Computed values

With PET-MAD-S 1.6 (machine-learned potential), we obtain for WC-type niobium nitride (+2% (0001) biaxial strain) a ΔE vs. the undeformed cell of 16.16 meV atom⁻¹ and an average in-plane normal stress (+ tensile, − compressive) of 11.86 GPa.

Calculations on BN (P-6m2) (-3% uniaxial strain along [11-20]) with DFT-LDA yield a ΔE vs. the undeformed cell of 22.14 meV atom⁻¹ and a uniaxial stress σ (positive in tension) of -27.64 GPa.

Calculations on a two-dimensional structure of molybdenum diselenide (biaxial strain ε_∥ = +1.5%) with Stillinger-Weber (force field) yield a ΔE vs. the undeformed cell of 5.816 meV atom⁻¹ and an average in-plane stress (tensile positive) of 1.900 N/m.

With PET-OMat-S (machine-learned potential), we obtain for rhombohedral Pt-Ni-Cu compound PtNi2Cu4 (R3m) (uniaxial ε_[0001] = +2%, ε_⊥ = 0) a ΔE vs. the undeformed cell of 4.108 meV atom⁻¹ and a uniaxial stress σ (positive in tension) of 5.258 GPa.

With SevenNet-l3i5 (machine-learned potential), we obtain for wakefieldite (cerium vanadate) (+1.6% biaxial strain in (100), no Poisson relaxation) a ΔE vs. the undeformed cell of 6.343 meV atom⁻¹ and an average in-plane normal stress (+ tensile, − compressive) of 4.096 GPa.

With PET-OMat-S+D3(BJ) (machine-learned potential), we obtain for BaSrHfZrO6 (Pmmm) (-0.5% uniaxial strain along [001]) a ΔE vs. the undeformed cell of 0.253 meV atom⁻¹ and a uniaxial stress σ (positive in tension) of -1.145 GPa.

Calculations on zinc-blende boron phosphide (uniaxial ε_[110] = -3%, ε_⊥ = 0) with PBE+D3(BJ) yield a ΔE vs. the undeformed cell of 13.76 meV atom⁻¹ and a uniaxial stress σ (positive in tension) of -12.92 GPa.

With PET-OMat-S (machine-learned potential), we obtain for monoclinic ordered PdGe0.5Si0.5 (P2_1) (-1.2% (001) biaxial strain) a ΔE vs. the undeformed cell of 0.558 meV atom⁻¹ and an average in-plane normal stress (+ tensile, − compressive) of -0.251 GPa.